DFT (PBEsol) run on MnCo4Ni4, thin (100)-oriented layer, about 11 Å thick (on the ordered crystal's own axes), with Fe for the outermost Ni finished: electronic DOS in a window of about ±0.2 eV centered on the Fermi energy = 1.274 states/eV per atom, spin polarization near E_F = -46.00 %, highest spin magnetic moment among all atomic sites = 2.926 Bohr magnetons
hybrid DFT (HSE06) run on Sr2MgRhO6 (I4/m), (100) surface plane, 5.5 Å film (remark: not the ground state) finished: magnetization M = 0.30 Bohr magnetons per atom